{"compound": "bare W(110)", "system": "reaction Hf(NO3)4 → HfN4O12* (with its ring open) at a full inhibitor layer of aniline (bound by aniline → C6H6N* + ½ H2; 2.0 per nm²), 1.48 nm² cell, gas at 10 Pa", "method": "transition-state theory on rev-vdW-DF2//r2SCAN+rVV10", "remark": "not checked against measurements; from a constrained structure, not a true saddle; other bonds change too; with estimated vibrations", "log10 of the back-reaction rate constant in s⁻¹ at 250 °C": -45.0}
{"compound": "bare TiN(100)", "system": "reaction Ru(tmm)(CO)3 → Ru(tmm)(CO)2* + CO* (Ru(tmm)(CO)3 = tricarbonyl(trimethylenemethane)ruthenium) at a full inhibitor layer of ethanol (bound by EtOH → C2H5O* + ½ H2; 6.7 per nm²), 1.78 nm² cell, gas at 10 Pa", "method": "transition-state theory on r2SCAN+rVV10", "remark": "not checked against measurements; with estimated vibrations", "log10 of the back-reaction rate constant in s⁻¹ at 250 °C": 0.2}
{"compound": "amorphous HfO2 with 6.7 OH/nm²", "system": "reaction MoOF4 → MoOF3* + F*, 1.19 nm² cell, gas at 10 Pa", "method": "transition-state theory on HSE06-D3(BJ)//r2SCAN+rVV10", "remark": "r2SCAN+rVV10 missed its lab check on sticking probabilities; a higher saddle may lie on the way; one patch of a glass that a learned potential made; other bonds change too", "log10 of the back-reaction rate constant in s⁻¹ at 250 °C": 8.9}
{"compound": "clean (110) surface of molybdenum", "system": "reaction C4H11OSi* + H2 → SiMe3(OMe) + H* at a full inhibitor layer of methoxytrimethylsilane (bound by SiMe3(OMe) → SiC4H11O* + ½ H2; 2.6 per nm²), 1.54 nm² cell, gas at 10 Pa", "method": "transition-state theory on rev-vdW-DF2//r2SCAN+rVV10", "remark": "r2SCAN+rVV10 missed its lab check on layers' densities and losses; a barrierless path may exist; a higher saddle may lie on the way; a lower path may exist; the saddle covers only part of the step", "log10 of the back-reaction rate constant in s⁻¹ at 250 °C": 8.8, "log10 of the reactive sticking coefficient at 250 °C": -4.4}